Task: estimate the sX-LDA result for a neutral Ba vacancy in Ba2CuO2F (R-3m) (42-atom cell) (remark: doubtful).
Answer: calculated max. energy gap near E<sub>F</sub> 1.907 eV and calculated ε(lowest unoccupied) − ε(highest occupied) 1.907 eV